DFT results

Calculations on the (11-20) surface of WC-type NbN in P-6m2 (7.4 Å film) with DFT (r2SCAN) yield a γ_surf of 3.18 J m-2.
Calculations on the (010) facet of W2GeSi3 in No. 38 (film thickness 4.6 Å) with DFT (PBE) yield a γ_surf of 2.01 J m-2.
Calculations on the (001) facet of CaCl2-type calcium bromide in No. 58 (film thickness 6.5 Å) with PBE+D3(BJ) (remark: doubtful: it includes the strain energy of another functional's geometry) yield a γ_surf of 0.52 J m-2.
With PET-OMAD-S (machine-learned potential), we obtain for the (001) facet of Ti2NbN3 (titanium niobium nitride) in No. 139 (film thickness 6.4 Å) a γ_surf of 1.34 J m-2.
Calculations on the (100) facet of GaAl5As6 (gallium aluminum arsenide) in No. 12 (film thickness 20.0 Å) with DFT (PBE) yield a γ_surf of 0.53 J m-2.
With DFT (PBE), we obtain for the (010) facet of C54 titanium disilicide in No. 70 (film thickness 12.3 Å) (remark: doubtful: it includes the strain energy of another functional's geometry) a γ_surf of 1.90 J m-2.
With DFT-LDA, we obtain for the (110) facet of Cu (copper) (film thickness 13.9 Å) (remark: doubtful: it includes the strain energy of another functional's geometry) a γ_surf of 2.08 J m-2. In the lab, Cu (Fm-3m) shows a mean surface energy of 1.65 J/m².
With DFT (PBE), we obtain for the (100) surface of TiAl2 in Cmmm (5.9 Å film) a γ_surf of 1.72 J m-2.
Calculations on the (11-20) facet of CrN (chromium nitride) in No. 187 (film thickness 4.0 Å) with DFT (PBE) (remark: doubtful: it includes the strain energy of another functional's geometry) yield a γ_surf of 2.61 J m-2.
With DFT (PBEsol), we obtain for the (100) surface of RbAuS in Cmcm (13.2 Å film) a γ_surf of 0.19 J m-2.
With DFT (r2SCAN), we obtain for the (001) facet of NbPS in No. 71 (film thickness 18.0 Å) (remark: doubtful: it includes the strain energy of another functional's geometry) a γ_surf of 1.32 J m-2.
With DFT (PBE), we obtain for the (001) surface of MnP in Pnma (5.8 Å film) (remark: doubtful: it includes the strain energy of another functional's geometry) a γ_surf of 2.22 J m-2.
With DFT (r2SCAN), we obtain for the (11-20) facet of Cs2O (cesium oxide) in No. 166 (film thickness 8.5 Å) (remark: doubtful: it includes the strain energy of another functional's geometry) a γ_surf of 0.19 J m-2.
With DFT (PBE), we obtain for the (100) facet of WAlBi intermetallic in No. 107 (film thickness 7.0 Å) (remark: doubtful: the cells may differ in a second way, such as a distortion that only some of them made, so their differences needn't come from the stated change) a γ_surf of 0.47 J m-2.
With MACE-MPA-0 (machine-learned potential), we obtain for the (10-10) facet of Ni6Ge2P in No. 189 (film thickness 15.9 Å) a γ_surf of 1.58 J m-2.
Calculations on the (100) facet of Hg2MgSeTe2 in No. 119 (film thickness 4.6 Å) with DFT (PBE) yield a γ_surf of 0.14 J m-2.
With DFT-LDA, we obtain for the (11-20) surface of Pt2CdSn in P-6m2 (4.1 Å film) a γ_surf of 1.41 J m-2.
Calculations on the (001) facet of Hf2ZrC3 (hafnium zirconium carbide) in No. 71 (film thickness 9.8 Å) with DFT (PBE) (remark: doubtful: it includes the strain energy of another functional's geometry) yield a γ_surf of 3.67 J m-2.
Calculations on the (100) facet of Pb5S4Se in No. 139 (film thickness 6.3 Å) with PET-OMAD-S (machine-learned potential) yield a γ_surf of 0.64 J m-2.
Calculations on the (110) facet of InGaSe2 (indium gallium selenide) in No. 123 (film thickness 5.7 Å) with DFT (PBEsol) yield a γ_surf of 0.21 J m-2.
With DFT (PBE), we obtain for the (11-20) surface of Sc4InGa in P-6m2 (7.4 Å film) a γ_surf of 1.16 J m-2.
With SevenNet-0 (machine-learned potential), we obtain for the (10-10) facet of MnBi (manganese bismuth) in No. 194 (film thickness 11.2 Å) a γ_surf of 0.62 J m-2.
Calculations on the (11-20) facet of InGa4As4Sb in No. 160 (film thickness 4.1 Å) with PBE+D3(BJ) (remark: doubtful: it includes the strain energy of another functional's geometry) yield a γ_surf of 0.58 J m-2.
Calculations on the (110) facet of chalcopyrite CuTlSe2 (film thickness 8.3 Å) with SCAN (remark: doubtful: it includes the strain energy of another functional's geometry) yield a γ_surf of 0.33 J m-2.
With DFT-LDA, we obtain for the (010) facet of YSc2N3 (yttrium scandium nitride) in No. 71 (film thickness 9.3 Å) (remark: doubtful: it includes the strain energy of another functional's geometry) a γ_surf of 1.34 J m-2.
With DFT (PBE), we obtain for the (100) facet of TiPtSi2 (titanium platinum silicide) in No. 31 (film thickness 8.0 Å) (remark: doubtful: it includes the strain energy of another functional's geometry) a γ_surf of 1.02 J m-2.
With DFT (PBEsol), we obtain for the (11-20) facet of Si3CGe2 in No. 156 (film thickness 5.5 Å) a γ_surf of 0.80 J m-2.
With SevenNet-l3i5 (machine-learned potential), we obtain for the (11-20) facet of Pt2Ni2GeSi in No. 156 (film thickness 5.9 Å) a γ_surf of 1.42 J m-2.
With DFT (PBEsol), we obtain for the (100) surface of MgHg2Te3 in I-4m2 (9.2 Å film) a γ_surf of 0.23 J m-2.
With PET-OMAD-S (machine-learned potential), we obtain for the (010) facet of TiSi (titanium monosilicide) in No. 65 (film thickness 10.3 Å) a γ_surf of 1.27 J m-2.
With PET-OMAD-S (machine-learned potential), we obtain for the (110) facet of WGeSi in No. 107 (film thickness 11.5 Å) a γ_surf of 1.93 J m-2.
With DFT (PBE), we obtain for the (11-20) facet of ScInN2 (scandium indium nitride) in No. 166 (film thickness 6.5 Å) a γ_surf of 1.83 J m-2.